Calculations on perovskite CaTiO3 with 2 Ba for Ca and 2 Hf for Ti in 8 formula units (one quasi-random cell, stress-free, space group Cc) with r2SCAN+rVV10 (remark: not checked against measurements) yield a ⟨Ba–X⟩ bond length of 2.788 angstrom, a shortest Ba–ligand distance of 2.573 angstrom, an effective CN of Ba atoms of 10.5, a max. Ba displacement from ideal site of 0.08 angstrom, a ⟨Ca–X⟩ bond length of 2.493 angstrom and a shortest Ca–ligand distance of 2.315 angstrom.